{"formula": "orthorhombic KNi2Sb2P2", "sg": "No. 71", "case": "(100) facet, 9.4 Å film", "xc": "DFT-r2SCAN", "mean distance to the nearest neighbour [Å]": 2.444, "distance between the film's outermost nuclei [Å]": 8.129, "shortest distance between two atoms [Å]": 2.131}
{"formula": "monoclinic AgPbAsS3", "sg": "No. 14", "case": "(001) facet, 10.9 Å film", "xc": "DFT-PBEsol", "ionization energy [eV]": 5.43}
{"formula": "YIrInGa4", "sg": "P4/mmm", "case": "neutral In-on-Ga antisite, 28-atom cell", "xc": "DFT-r2SCAN", "mean outward shift of the defect site's first shell of neighbours [Å]": 0.074, "largest shift of a host atom [Å]": 0.091}
{"formula": "ferruccite (sodium tetrafluoroborate)", "sg": "No. 63", "case": "(100) facet, 10.2 Å film", "xc": "DFT-r2SCAN", "mean distance to the nearest neighbour [Å]": 1.547, "distance between the film's outermost nuclei [Å]": 8.940, "shortest distance between two atoms [Å]": 1.382}
{"formula": "Y2ScAlO6", "sg": "R-3", "case": "(11-20) surface, 10.9 Å film", "xc": "N12", "calculated band gap [eV]": 3.76}
{"formula": "trigonal SrRuNiO6", "sg": "No. 149", "xc": "SevenNet-l3i5 (machine-learned potential)", "lowest optical phonon at the zone centre (negative if imaginary) [cm⁻¹]": 106.5}
{"formula": "orthorhombic Nb14WRh", "sg": "No. 65", "case": "neutral W-on-Nb antisite defect (site 4 of 6), 32-atom cell, from the pure elements", "xc": "r2SCAN+SOC", "remark": "doubtful: it includes the strain energy of another functional's geometry", "formation energy [eV]": 0.28}
{"formula": "Cs3Rb2I5", "sg": "C2/m", "case": "(100) surface, 15.3 Å film", "xc": "DFT-HSE06", "calculated band gap [eV]": 3.82}
{"formula": "Y2Pd5Si2", "sg": "P4/mmm", "xc": "r2SCAN+SOC", "density of states within about 0.4 eV of the Fermi level [states/eV per atom]": 0.326}
{"formula": "monoclinic Au2HgSiSTeSe2", "sg": "No. 8", "xc": "DFT-PBEsol", "formation energy [eV/atom]": -0.12}
{"formula": "trigonal Ba3LaTa2O9", "sg": "No. 164", "case": "Sb atom occupying a Ta lattice site, 1 in 6", "xc": "DFT-r2SCAN", "remark": "doubtful: the average over energy may be far from the value at the Fermi level itself, and can even change the other way", "density of states within about 0.4 eV of the Fermi level [states/eV per atom]": 0.153}
{"formula": "tetragonal uranium disilicide", "sg": "No. 141", "case": "(100) facet, 3.8 Å film", "xc": "DFT-PBEsol", "density of states within about 0.2 eV of the Fermi level [states/eV per atom]": 3.031}